Task: estimate the PBEsol result for ScSb (P63/mmc).
Answer: electrical resistivity at 300 K 18 uOhm cm

Task: estimate the PBEsol result for C1 Si2 W2 Y1 (P4/mmm).
Answer: electrical resistivity at 300 K 41 uOhm cm

Task: estimate the r2SCAN result for Al1 Ba1 In3 (I4mm) (using the BaMgIn3 cell parameters).
Answer: electrical resistivity at 300 K 23 uOhm cm

Q: What does PBEsol give for Ga2 Lu1 Zn1 (P4/mmm)?
A: The electrical resistivity at 300 K is 12 uOhm cm.

Task: estimate the PBEsol result for ordered BaZn0.5Cd0.5 (P4/mmm).
Answer: electrical resistivity at 300 K 25 uOhm cm

Task: estimate the r2SCAN result for Ba1 Cu2 Si2 Sr1 (P-3m1) (using the BaCaCu2Si2 cell parameters).
Answer: electrical resistivity at 300 K 26 uOhm cm

Q: What does r2SCAN give for Nb1 W2 (Cmmm)?
A: The electrical resistivity at 300 K is 4 uOhm cm.

Task: estimate the PBEsol result for Ir3 Mo4 Pt1 (Fmm2).
Answer: electrical resistivity at 300 K 11 uOhm cm